Computed values

OFR2 gives WRuPdSi3 [Pmm2] a density of states within about 0.4 eV of the Fermi level of 0.233 states/eV per atom.
HSE12 predicts that La6Al2O [Fm-3m] has a density of states within about 0.4 eV of the Fermi level of 0.658 states/eV per atom.
rev-vdW-DF2 predicts that a Ga-on-Sn substitution in ZrTiSnSe6 [P3m1] (sublattice concentration 1/4) has a density of states within about 0.4 eV of the Fermi level of 0.336 states/eV per atom.
HSE12 predicts that neutral antisite Mo on the Hf sublattice (site 3 of 3) in Hf3MoC2Si2 [P3m1] (32-atom supercell) has a density of states within about 0.4 eV of the Fermi level of 0.254 states/eV per atom.
WC gives a neutral Cu vacancy (site 3 of 3) in Pd3Cu5 [Cmmm] (32-atom supercell) a density of states within about 0.4 eV of the Fermi level of 0.551 states/eV per atom.
r2SCAN+SOC gives an In-on-Pt substitution in MoPt2-type WPt2 (25% In doping) a density of states within about 0.4 eV of the Fermi level of 0.610 states/eV per atom.
HISS gives As substituting for Co in V3Co [Pm-3n] (1 in 8) (remark: doubtful: the average over energy may be far from the value at the Fermi level itself, and can even change the other way) a density of states within about 0.4 eV of the Fermi level of 0.543 states/eV per atom.
OFR2 gives Ti10PdSb5 [C2] a density of states within about 0.4 eV of the Fermi level of 0.932 states/eV per atom.
optB88-vdW predicts that ZrTi2N4 [Cmcm] has a density of states within about 0.4 eV of the Fermi level of 0.097 states/eV per atom.
r2SCAN+rVV10 predicts that a neutral Si-on-Ni antisite in Hf4NiSi [P4/mcc] (24-atom cell) has a density of states within about 0.4 eV of the Fermi level of 0.805 states/eV per atom.
HSE06 predicts that a neutral Al vacancy in Ca2LaAlN [P4/mmm] (30-atom supercell) has a density of states within about 0.4 eV of the Fermi level of 0.495 states/eV per atom.
rev-vdW-DF2 predicts that a neutral Ga vacancy (9-fold site) in BaMg6Ga4 [P-6m2] (33-atom supercell) has a density of states within about 0.4 eV of the Fermi level of 0.353 states/eV per atom.
r2SCAN+rVV10 predicts that a Ga-on-Ni substitution (next to 3 Co, 3 Cu and 6 Ni) in CoNiCu2 [P3m1] (25% Ga doping) has a density of states within about 0.4 eV of the Fermi level of 0.584 states/eV per atom, a spin polarisation near the Fermi level of -44.79 %, a net spin moment of the cell of 8.727 μB and a largest spin moment on one atom of 1.974 μB.
rev-vdW-DF2 predicts that a Pb-on-Ag substitution in SrAu2Ag2 [I4/mmm] (sublattice concentration 1/10) has a density of states within about 0.4 eV of the Fermi level of 0.368 states/eV per atom.
r2SCAN gives a neutral Au vacancy in Ti2MoAu [P4/mmm] (32-atom supercell) a density of states within about 0.4 eV of the Fermi level of 0.824 states/eV per atom.
HSEsol gives a neutral S vacancy (site 3 of 3) in Sc8P3S4 [C2/m] (30-atom supercell) a density of states within about 0.4 eV of the Fermi level of 0.359 states/eV per atom.